formula	symmetry	system	method	remark	result
4H-SiC	P63mc	Al on Si's site next to interstitial C, in its lowest form at each charge	DD-r2SCAN	not checked against measurements	lowest principal value of the elastic dipole (positive if it expands the crystal) (charge 0) 12.1 eV; middle principal value of the elastic dipole (positive if it expands the crystal) (charge 0) 14.9 eV; highest principal value of the elastic dipole (positive if it expands the crystal) (charge 0) 34.8 eV
sinoite (disilicon dinitride oxide)	-	Ag at an interstitial site, in the lowest form on its migration path	r²SCAN	the supercell may bias an open shell's anisotropy; not checked against measurements	lowest principal value of the elastic dipole (positive if it expands the crystal) (charge 0) 8.4 eV; middle principal value of the elastic dipole (positive if it expands the crystal) (charge 0) 9.5 eV; highest principal value of the elastic dipole (positive if it expands the crystal) (charge 0) 9.7 eV
zinc-blende gallium monoarsenide	F-43m, no. 216	Zn dopant on a Ga site adjacent to a Te dopant on an As site, in its lowest form at each charge	DD-r2SCAN	-	lowest principal value of the elastic dipole (positive if it expands the crystal) (charge 0) 4.6 eV; middle principal value of the elastic dipole (positive if it expands the crystal) (charge 0) 5.5 eV; highest principal value of the elastic dipole (positive if it expands the crystal) (charge 0) 5.5 eV
HfZrO4	Pc	C on O's site next to Ta on Hf's site, an ordered alloy, in its lowest form at each charge	r²SCAN	not checked against measurements	lowest principal value of the elastic dipole (positive if it expands the crystal) (charge -3, Fermi level at the valence band top) 6.4 eV; middle principal value of the elastic dipole (positive if it expands the crystal) (charge -3, Fermi level at the valence band top) 13.4 eV; highest principal value of the elastic dipole (positive if it expands the crystal) (charge -3, Fermi level at the valence band top) 23.1 eV
alpha-aluminum(III) oxide	R-3c, no. 167	Mg dopant on an Al site adjacent to a Hf dopant on an Al site, in its lowest form at each charge	HSE	the supercell may bias an open shell's anisotropy; not checked against measurements	lowest principal value of the elastic dipole (positive if it expands the crystal) (charge -1, Fermi level at the valence band top) 13.0 eV; middle principal value of the elastic dipole (positive if it expands the crystal) (charge -1, Fermi level at the valence band top) 33.3 eV; highest principal value of the elastic dipole (positive if it expands the crystal) (charge -1, Fermi level at the valence band top) 33.3 eV
zinc-blende AlAs	F-43m	interstitial In, in the lowest form on its migration path	r²SCAN	a rival form or path lies close; not checked against measurements	lowest principal value of the elastic dipole (positive if it expands the crystal) (charge +3, Fermi level at the valence band top) 11.1 eV; middle principal value of the elastic dipole (positive if it expands the crystal) (charge +3, Fermi level at the valence band top) 12.7 eV; highest principal value of the elastic dipole (positive if it expands the crystal) (charge +3, Fermi level at the valence band top) 12.7 eV
diamond cubic Si	Fd-3m	C on Si's site next to Zn on Si's site, in its lowest form at each charge	HSE	the spin is unsure	lowest principal value of the elastic dipole (positive if it expands the crystal) (charge 0) -16.3 eV; middle principal value of the elastic dipole (positive if it expands the crystal) (charge 0) -16.3 eV; highest principal value of the elastic dipole (positive if it expands the crystal) (charge 0) -4.9 eV
monoclinic ZrO2	P21/c	C on O's site next to Sr on Zr's site, in its lowest form at each charge	DD-r2SCAN	not checked against measurements	lowest principal value of the elastic dipole (positive if it expands the crystal) (charge 0) 10.2 eV; middle principal value of the elastic dipole (positive if it expands the crystal) (charge 0) 16.6 eV; highest principal value of the elastic dipole (positive if it expands the crystal) (charge 0) 19.4 eV